Formula  Space group  Case  Theory  Result  measured
LuInO$_3$  #73  -  r2SCAN meta-GGA  volumetric mass density 8.28 g/cm3; energy relative to the most stable decomposition products 29 meV/atom; E$_{coh}$ 5.88 eV per atom  LuInO3 (P63cm): density 8.3 g/cm³
DyBiTe$_3$  #160  -  r²SCAN+rVV10  volumetric mass density 7.29 g/cm3; energy relative to the most stable decomposition products 25 meV/atom  -
SbAsSe3  Pnma  -  r2SCAN meta-GGA  volumetric mass density 5.35 g/cm3; energy relative to the most stable decomposition products 25 meV/atom; E$_{coh}$ 2.79 eV per atom  -
MgZr$_2$N$_3$  #12  -  r2SCAN meta-GGA  volumetric mass density 5.93 g/cm3; energy relative to the most stable decomposition products 31 meV/atom; E$_{coh}$ 6.29 eV per atom; total density of states (TDOS) at E$_F$ 0.23 per eV per atom  -
Cu$_3$Au$_4$  #139  -  r2SCAN meta-GGA  volumetric mass density 15.51 g/cm3; energy relative to the most stable decomposition products 1 meV/atom; E$_{coh}$ 3.65 eV per atom; total density of states (TDOS) at E$_F$ 0.29 per eV per atom  -
TmCo₆Si₄ (thulium cobalt silicide)  P-6m2  -  r2SCAN meta-GGA  volumetric mass density 8.03 g/cm3; energy relative to the most stable decomposition products 2 meV/atom; total density of states (TDOS) at E$_F$ 0.46 per eV per atom  -
RhSi  Pnma  -  r2SCAN meta-GGA  volumetric mass density 7.96 g/cm3; energy relative to the most stable decomposition products -49 meV/atom; E$_{coh}$ 5.90 eV per atom; total density of states (TDOS) at E$_F$ 0.27 per eV per atom  density 8.071 g/cm³ (MnP type, X-ray density)
Y$_2$MnSi$_2$  #12  -  r2SCAN meta-GGA  volumetric mass density 4.75 g/cm3; energy relative to the most stable decomposition products -9 meV/atom; E$_{coh}$ 4.94 eV per atom; total density of states (TDOS) at E$_F$ 0.14 per eV per atom  -
Fe$_2$Ni$_3$  #139  -  r²SCAN+rVV10  volumetric mass density 8.76 g/cm3; energy relative to the most stable decomposition products 31 meV/atom; E$_{coh}$ 5.00 eV per atom; total density of states (TDOS) at E$_F$ 0.61 per eV per atom  -
Cu$_{73}$Si$_{23}$  #187  spin polarisation off  r2SCAN meta-GGA  volumetric mass density 7.86 g/cm3; E$_{coh}$ 4.13 eV per atom; total density of states (TDOS) at E$_F$ 0.268 per eV per atom  -
Cs$_4$Ca$_3$F$_{10}$  #139  -  r2SCAN meta-GGA  volumetric mass density 4.18 g/cm3; energy relative to the most stable decomposition products 0 meV/atom; E$_{coh}$ 4.68 eV per atom  -
RbRe$_3$As$_2$  #12  -  r2SCAN meta-GGA  volumetric mass density 10.39 g/cm3; E$_{coh}$ 5.08 eV per atom; total density of states (TDOS) at E$_F$ 0.32 per eV per atom  -
TlHg$_3$Se$_2$  #12  -  r²SCAN+rVV10  volumetric mass density 9.70 g/cm3; energy relative to the most stable decomposition products 46 meV/atom; E$_{coh}$ 1.87 eV per atom  -
chalcopyrite cadmium silicon arsenide  -  -  r2SCAN meta-GGA  volumetric mass density 5.04 g/cm3; energy relative to the most stable decomposition products -48 meV/atom; E$_{coh}$ 3.07 eV per atom  density 5.12 g/cm³ (chalcopyrite, from lattice constants)
PrZn  P63/mmc  -  r²SCAN+rVV10  volumetric mass density 6.78 g/cm3; total density of states (TDOS) at E$_F$ 0.547 per eV per atom  -
ScHfN2  P63/mmc  -  r²SCAN+rVV10  volumetric mass density 9.19 g/cm3; energy relative to the most stable decomposition products 74 meV/atom; E$_{coh}$ 7.26 eV per atom; total density of states (TDOS) at E$_F$ 0.33 per eV per atom  -
InTi$_4$Se$_8$  #166  -  r²SCAN+rVV10  volumetric mass density 5.02 g/cm3; energy relative to the most stable decomposition products 27 meV/atom; E$_{coh}$ 4.59 eV per atom; total density of states (TDOS) at E$_F$ 0.37 per eV per atom  -
Au$_5$ZnGa  #8  -  r2SCAN meta-GGA  volumetric mass density 15.83 g/cm3; energy relative to the most stable decomposition products 45 meV/atom; E$_{coh}$ 3.17 eV per atom; total density of states (TDOS) at E$_F$ 0.25 per eV per atom  -
SmAlGe2O7  P21/c  -  HSE06 hybrid DFT  volumetric mass density 5.48 g/cm3; energy relative to the most stable decomposition products -5 meV/atom  -
AgTa$_2$F$_{12}$  #2  -  r²SCAN+D4  volumetric mass density 5.35 g/cm3; energy relative to the most stable decomposition products -12 meV/atom  -
Ti4CuN2  R-3m  -  r2SCAN meta-GGA  volumetric mass density 5.41 g/cm3; energy relative to the most stable decomposition products 92 meV/atom; E$_{coh}$ 5.76 eV per atom; total density of states (TDOS) at E$_F$ 0.38 per eV per atom  -
CaRh$_3$P$_2$  #12  -  r2SCAN meta-GGA  volumetric mass density 7.37 g/cm3; energy relative to the most stable decomposition products 42 meV/atom; E$_{coh}$ 5.20 eV per atom; total density of states (TDOS) at E$_F$ 0.34 per eV per atom  -
BaHgO$_2$  #166  -  r2SCAN meta-GGA  volumetric mass density 6.44 g/cm3; energy relative to the most stable decomposition products -171 meV/atom; E$_{coh}$ 3.82 eV per atom  -
Ag$_3$SiTe$_4$  #121  -  r²SCAN+rVV10  volumetric mass density 5.97 g/cm3; energy relative to the most stable decomposition products 29 meV/atom; E$_{coh}$ 3.07 eV per atom; total density of states (TDOS) at E$_F$ 0.73 per eV per atom  -